Calculated properties

formula & case & theory & remark & electronic energy of reaction [eV] & reaction Gibbs energy at 200 °C with all gaseous species at partial pressures of 1 bar [eV] & reaction Gibbs energy at 300 °C with all gaseous species at partial pressures of 1 bar [eV] & reaction Gibbs energy at 400 °C with all gaseous species at partial pressures of 1 bar [eV] \\
\hline
reaction ZrCpCl3(g) + 47/4 Al(CH3)3(g) → ZrAl3(s) + 23/4 Al(CH3)2Cp(g) + 3 AlCl(g) + 95/4 H2(g) & - & rev-vdW-DF2 & this method missed its lab check, putting depositions too far uphill & 15.69 & 3.73 & 1.99 & 0.19 \\
the reaction Ni(iPr-dad)2(g) + 12 NH3(g) → Ni(s) + 16 HCN(g) + 26 H2(g) & iPr-dad: 1,4-diisopropyl-1,4-diazabutadiene & rev-vdW-DF2 & this method missed its lab check, putting depositions too far uphill & 35.62 & 10.28 & 6.31 & 2.27 \\
the reaction TaH3Cp2(g) + 4 SiHCl3(g) + 13/6 H2(g) → TaSi2(s) + 10/3 CH3CCH(g) + 2 SiCl2(g) + 8 HCl(g) & - & optB88-vdW//rev-vdW-DF2 & this method missed its lab check, putting depositions too far uphill & 13.16 & 8.06 & 7.03 & 6.01 \\
the reaction CoCp2(g) + Si2H6(g) → CoSi2(s) + 5 C2H2(g) + 3 H2(g) & - & rev-vdW-DF2 & this method missed its lab check, putting depositions too far uphill & 8.24 & 3.65 & 2.80 & 1.94 \\
reaction TaI5(g) + (CH3)2NNH2(g) → TaN(s) + HCN(g) + 2 H2(g) + 5/2 I2(g) + CH3(g) & - & r2SCAN+rVV10//rev-vdW-DF2 & this method missed its lab check, putting depositions too far uphill & 4.13 & 0.58 & -0.02 & -0.61 \\
reaction TiCpCl3(g) + 7/2 SiH2I2(g) → TiSi2(s) + 3/2 SiCl2(g) + 5/2 C2H2(g) + 7/2 H2(g) + 7 I(g) & - & RPBE//rev-vdW-DF2 & this method missed its lab check, putting depositions too far uphill & 19.09 & 13.05 & 11.88 & 10.70 \\
reaction Co(acac)2(g) + BH3(g) → Co(s) + BH2OC(CH3)(CHC(CH3)(O))(g) + 2 C2H4(g) + CO2(g) & acac: acetylacetonate & r2SCAN+rVV10//rev-vdW-DF2 & this method missed its lab check, putting depositions too far uphill & -0.56 & -2.11 & -2.42 & -2.72 \\
reaction Ni(CH2CHCH2)Cp(g) + 2 SiH3Cl(g) → NiSi(s) + CpH(g) + CH3CHCH2(g) + SiCl2(g) + 2 H2(g) & - & RPBE//rev-vdW-DF2 & this method missed its lab check, putting depositions too far uphill & -0.75 & -2.00 & -2.26 & -2.53 \\